Computed values

amorphous Al2O3 with 7.2 OH per nm², H2 adsorbed on a full inhibitor layer of 1-octanethiol (bound by OctSH + OH* → C8H17S* + H2O; 4.5 per nm²), 1.11 nm² cell; HSE06-D3(BJ)//r2SCAN+rVV10 (remark: r2SCAN+rVV10 missed its lab check on layers' densities and losses; one patch of a glass that a learned potential made; the slab has a lower form); molecular adsorption energy (negative if bound): -0.06 eV
bare TiN(100), reaction Mo(CO)6 → Mo(CO)5* + CO* at a full inhibitor layer of bis(dimethylamino)dimethylsilane (bound by SiMe2(NMe2)2 → SiC4H12N* + C2H6N*; 1.1 per nm²), 1.78 nm² cell, gas at 10 Pa; transition-state theory on optB88-vdW//r2SCAN+rVV10 (remark: not checked against measurements; no saddle was found; the product can fall back, so it assumes a further step that takes 1 s; the products lie above the transition state; with estimated vibrations); log10 of the net rate per site in s⁻¹, ignoring competing reactions (150 °C): -11.3; log10 of the net rate per site in s⁻¹, ignoring competing reactions (250 °C): -12.1; log10 of the net rate per site in s⁻¹, ignoring competing reactions (350 °C): -12.7
amorphous HfO2 with 6.7 OH per nm², reaction HfCl4 → HfCl3* + Cl* at a full inhibitor layer of 1-hexyne (bound by BuCCH + OH* → C6H9* + H2O; 5.0 per nm²), less one molecule per cell,, 1.19 nm² cell; rev-vdW-DF2//r2SCAN+rVV10 (remark: not checked against measurements; one patch of a glass that a learned potential made); reaction energy (from the separated reactants to the adsorbed products): -1.06 eV
amorphous Ta$_2$O$_5$ at an OH density of 4.7 nm⁻², with the O-Ru(C$_5$H$_5$)* product of RuCp2 + O-H* → O-Ru(C$_5$H$_5$)* + CpH, H2 adsorbed, cell footprint 1.27 nm²; r2SCAN+rVV10 (remark: not checked against measurements; a bond of the adsorbed molecule is much longer than in the gas; one patch of a glass that a learned potential made; the reference surface relaxed to a lower form; the slab has a lower form); molecular adsorption energy (negative if bound): -0.51 eV
hydroxylated wurtzite ZnO(0001) (5.6 bridging OH/nm²), reaction [C6H6N]* + HfCl4 → Cl* + [C6H6N]HfCl3 at a full inhibitor layer of aniline (bound by aniline + OH* → C6H6N* + H2O; 4.9 per nm²), less one molecule per cell,, cell footprint 1.44 nm²; optB88-vdW//r2SCAN+rVV10 (remark: not checked against measurements; the polar slab has an unscreened field); reaction energy (from the separated reactants to the separated products): 0.62 eV
bare Cu(100) slab, reaction Ru(EtCp)2 → C14H17Ru* + H* (by C-H scission; Ru(EtCp)2 = bis(ethylcyclopentadienyl)ruthenium) at a full inhibitor layer of aniline (bound by aniline → C6H6N* + ½ H2; 3.9 per nm²), less one molecule per cell,, lateral cell area 1.01 nm², under 10 Pa of gas; transition-state theory on optB88-vdW//r2SCAN+rVV10 (remark: not checked against measurements; the inhibitors move aside, over an unknown barrier; with estimated vibrations); log10 of the reverse rate constant in s⁻¹ (250 °C): 6.6; log10 of the reaction probability per collision (250 °C): -6.9
bare Ru(0001) slab, reaction [C4H9S]* + Ru(acac)2(CO)2 → [C4H9S]Ru(acac)2(CO)* + CO (Ru(acac)2(CO)2 = bis(acetylacetonato)dicarbonylruthenium) at a full inhibitor layer of butanethiol (bound by BuSH → C4H9S* + ½ H2; 5.7 per nm²), cell footprint 1.57 nm²; r2SCAN+rVV10 (remark: not checked against measurements; from a constrained structure, not a true saddle); transition-state energy (relative to the separated reactants): 7.22 eV; activation barrier (from the adsorbed state): 7.84 eV
bare W(110), reaction MoCl5 → MoCl4* + Cl* at a full inhibitor layer of octylphosphonic acid (bound by OctPO3H2 → PC8H18O3* + ½ H2; 5.4 per nm²), less one molecule per cell,, 1.48 nm² cell; r2SCAN+rVV10 (remark: not checked against measurements; an inhibitor lifts off the surface, over an unknown barrier; from a constrained structure, not a true saddle; includes a rearrangement of the surface; other bonds change too; the inhibitors move aside, over an unknown barrier; the reference layer relaxed to a lower form; the top may be a constrained point on the way into the layer; the top may be too high); transition-state energy (relative to the separated reactants): -0.97 eV; shift of the transition-state energy by the inhibitor (inhibited less uninhibited surface, each at its best site): 5.79 eV
bare Ir(111) slab, bis(ethylcyclopentadienyl)ruthenium adsorbed, cell footprint 1.02 nm²; transition-state theory on r2SCAN+rVV10 (remark: crowded by its periodic images; the adsorbed molecule has a nearly broken bond); Arrhenius activation energy of molecular desorption (250 °C): 2.99 eV; log10 of the prefactor of molecular desorption in s⁻¹ (250 °C): 19.4; log10 of the rate constant of molecular desorption in s⁻¹ (150 °C): -16.2; log10 of the rate constant of molecular desorption in s⁻¹ (250 °C): -9.4; log10 of the rate constant of molecular desorption in s⁻¹ (350 °C): -4.8; log10 of the rate constant of molecular desorption in s⁻¹ (450 °C): -1.5
uncovered cubic TaN(100) in a distorted form, full inhibitor layer of ethanol (bound by EtOH → C2H5O* + ½ H2), 1.54 nm² slab cell, inhibitor loading 7.8 molecules/nm²; rev-vdW-DF2//r2SCAN+rVV10 (remark: r2SCAN+rVV10 missed its lab check on layers' densities and losses; its electronic state is in doubt); mean reaction energy per molecule: -1.72 eV
OCH$_3$-terminated α-cristobalite SiO$_2$(101) (4.9 OCH$_3$/nm²), RuO4 adsorbed, cell footprint 1.63 nm²; optB88-vdW//r2SCAN+rVV10 (remark: not checked against measurements); molecular adsorption energy (negative if bound): -0.53 eV
TiC(100) (clean surface), RuO4 adsorbed, cell footprint 1.21 nm²; r2SCAN+rVV10 (remark: a structure isn't fully relaxed); change in the cell's dipole moment on adsorption (positive if its positive end points outward): -0.72 e Å; change in work function on adsorption: 1.14 eV; zero-point correction to the adsorption energy: 0.03 eV; harmonic entropy of adsorption (250 °C, 1 bar): -200 J/(mol K)
hydroxylated hexagonal La2O3(0001), with 10.0 OH per nm², reaction MoO2Cl2 → MoO2Cl* + Cl* at a full inhibitor layer of aniline (bound by aniline + OH* → C6H6N* + H2O; 3.3 per nm²), less one molecule per cell,, 1.20 nm² cell; optB88-vdW//r2SCAN+rVV10 (remark: not checked against measurements; the slab has a lower form; the surface has many forms, and lower ones may exist); reaction energy (from the separated reactants to the adsorbed products): -1.55 eV
Cl/NH-terminated β-Si$_3$N$_4$(0001) (6.0 Cl nm⁻², 6.0 NH nm⁻²), tetrakis(dimethylamido)hafnium adsorbed, cell footprint 1.50 nm²; optB88-vdW//r2SCAN+rVV10 (remark: not checked against measurements); molecular adsorption energy (negative if bound): -0.79 eV
H-terminated Ge(100)-(2×1), one H per surface dimer atom, reaction PH2(tBu) → PH(tBu)* + H* (PH2(tBu) = (tert-butyl)phosphine), cell footprint 1.28 nm²; ωB97M-V//r2SCAN+rVV10 (remark: not checked against measurements); reaction energy (from the separated reactants to the adsorbed products): -0.46 eV
bare NiSi(010), in the setting Pnma, whose b is the shortest axis versus amorphous SiO2 with 4.1 OH per nm², initial uptake of (cyclopentadienyl)tris(dimethylamido)hafnium with no inhibitor, 10 Pa precursor partial pressure; transition-state theory on rev-vdW-DF2//r2SCAN+rVV10 (no better than guessing on published processes) (remark: this method missed its lab check on sticking probabilities; first steps on ideal surfaces, not a film's selectivity; one patch of a glass that a learned potential made; the limits are for a further step that takes 1 s or no time; the slab has a lower form; this approach missed its lab check on selectivity; uptake on NiSi(010) may be too high); lower limit of log10 of the uptake rate on NiSi(010) over that on SiO2 (150 °C): -3.9; lower limit of log10 of the uptake rate on NiSi(010) over that on SiO2 (250 °C): -5.3; lower limit of log10 of the uptake rate on NiSi(010) over that on SiO2 (350 °C): -6.2; upper limit of log10 of the uptake rate on NiSi(010) over that on SiO2 (150 °C): 0.0; upper limit of log10 of the uptake rate on NiSi(010) over that on SiO2 (250 °C): 0.0; upper limit of log10 of the uptake rate on NiSi(010) over that on SiO2 (350 °C): 0.0